DFT results

Task: estimate the DFT-r2SCAN result for O₇P₃ [Pnma].
Answer: calculated minimum vertical gap between the valence and conduction bands 5.63 eV

Q: What does DFT-HSE06 give for orthorhombic niobium oxyphosphate?
A: The calculated minimum vertical gap between the valence and conduction bands is 3.76 eV.

Q: What does r2SCAN+rVV10 give for SSbSe [C2/m] (ISPIN = 1)?
A: The calculated minimum vertical gap between the valence and conduction bands is 0.41 eV.

Q: What does DFT-HSE06 give for AlNaTe₂ [P3₁21]?
A: The calculated minimum vertical gap between the valence and conduction bands is 2.91 eV and the calculated E_g^SOC is 2.68 eV.

Q: What does DFT-HSE06 give for AlB₄C₄Li [P2₁/c]?
A: The calculated minimum vertical gap between the valence and conduction bands is 2.23 eV.

Task: estimate the DFT-HSE06 result for NaCoO2 [Pna21].
Answer: calculated minimum vertical gap between the valence and conduction bands 3.06 eV, mass per unit volume 3.54 g/cm³ and E_hull (compound itself excluded from the hull) 58 meV per atom

Q: What does r2SCAN+rVV10 give for As₂PdS₄ [P2₁/c]?
A: The calculated minimum vertical gap between the valence and conduction bands is 0.73 eV.

Q: What does r2SCAN+rVV10 give for GeMnS₃ [P4̄]?
A: The calculated minimum vertical gap between the valence and conduction bands is 2.10 eV.

Task: estimate the DFT-HSE06 result for rock salt barium sulfide.
Answer: calculated minimum vertical gap between the valence and conduction bands 3.25 eV
In the lab, it shows a smallest direct gap of 3.94 eV (NaCl type, single crystal, 2 K, direct gap at X point).

Task: estimate the DFT-HSE06 result for N₂WZn [P6₃/mmc].
Answer: calculated minimum vertical gap between the valence and conduction bands 2.39 eV

Task: estimate the DFT-r2SCAN result for Se₅Sr₂Y₂ [Pbam].
Answer: calculated minimum vertical gap between the valence and conduction bands 1.96 eV

Q: What does DFT-HSE06 give for RbCO2N4 [C2/c]?
A: The calculated minimum vertical gap between the valence and conduction bands is 2.38 eV.

Task: estimate the r2SCAN+rVV10 result for SbSe₄Y [P2₁/m].
Answer: calculated minimum vertical gap between the valence and conduction bands 1.10 eV

Q: What does DFT-r2SCAN give for Cu₂Li₂O₃ [P2₁/m]?
A: The calculated minimum vertical gap between the valence and conduction bands is 1.17 eV.

Q: What does DFT-HSE06 give for V2MoO8 [C2/m]?
A: The calculated minimum vertical gap between the valence and conduction bands is 1.84 eV.

Q: What does DFT-r2SCAN give for SrMgIn2O5 [Pnnm]?
A: The calculated minimum vertical gap between the valence and conduction bands is 3.10 eV.

Q: What does DFT-HSE06 give for Na3RuO4 [P2/c]?
A: The calculated minimum vertical gap between the valence and conduction bands is 2.93 eV.

Q: What does DFT-HSE06 give for Mg2Fe2SnRu2O12 [C2/m]?
A: The calculated minimum vertical gap between the valence and conduction bands is 0.76 eV.

Q: What does r2SCAN+rVV10 give for O₅SnZn₃ [Pmn2₁]?
A: The calculated minimum vertical gap between the valence and conduction bands is 1.18 eV.

Task: estimate the DFT-HSE06 result for BiFeO₃ (bismuth ferrite) [P6₃cm].
Answer: calculated minimum vertical gap between the valence and conduction bands 2.41 eV

Q: What does r2SCAN+rVV10 give for Hg2ZnS3 [P212121]?
A: The calculated minimum vertical gap between the valence and conduction bands is 1.20 eV.

Q: What does DFT-HSE06 give for K2CoO3 [Cmce]?
A: The calculated minimum vertical gap between the valence and conduction bands is 3.15 eV and the mass per unit volume is 2.97 g/cm³.

Task: estimate the DFT-HSE06 result for CaRbS₃Sc [P2₁/m].
Answer: calculated minimum vertical gap between the valence and conduction bands 2.80 eV

Task: estimate the DFT-r2SCAN result for CaIn₂O₆Ti [Pc].
Answer: calculated minimum vertical gap between the valence and conduction bands 2.08 eV